First-principles data

According to r2SCAN molecular dynamics, the recoil ejection of SiCl from the surface of (110)-oriented Si slab with one Si-H bond per top atom, to which 0.8 HCl per nm² is then added (kick along the outward normal to the group SiCl as a whole, which has 3 Si-Si bonds to the surface and whose Si lies 2.59 Å below the highest atom, 1.25 nm² cell at 0 K, one trajectory after a recoil of 10.49 eV) has a max. displacement in the slab as the SiCl group gets clear of 1.19 angstrom.